DFT results

Ti₃P in I-4, No. 82 was studied in r²SCAN, where its ΔEf equals -0.92 eV/atom.
BiCu₂YO₂Se₂ in Cmm2, No. 35 (P4mm order) was studied in PBEsol, where its atomic volume equals 16.3 Å³ per atom.
Within PET-OMAD-S (machine-learned potential), ordered In₀.₆₂₅Ga₀.₃₇₅As₀.₆₂₅Sb₀.₃₇₅ in R3m, No. 160 is found to have a ΔEf of -0.12 eV/atom.
ordered In₀.₂₅Ga₀.₇₅As₀.₇₅Sb₀.₂₅ in P3m1, No. 156 (on the lattice of InGa3P3Sb) was studied in PBEsol, where its B0 equals 86 GPa.
Within WC, ordered Hf₂Mo₀.₅W₀.₅Pb in P4/mmm, No. 123 (+3% biaxial strain in the (100) plane) is found to have a calculated energy band gap of 0.00 eV.
Fe₂Lu₂O₃Se₂ in I4/mmm, No. 139 was studied in HSE06 (remark: doubtful: it includes the strain energy of another functional's geometry), where its ΔEf equals -2.18 eV/atom.
CdRb₂GeSe₄ in I-4, No. 82 (on the lattice of K2CdGeSe4) was studied in TPSSh, where its calculated energy band gap equals 2.52 eV.
BiAgSr₂ in P4/mmm, No. 123 (started as P4/mmm (form 1)) was studied in PET-OMAD-S (machine-learned potential), where its atomic volume equals 31.1 Å³ per atom.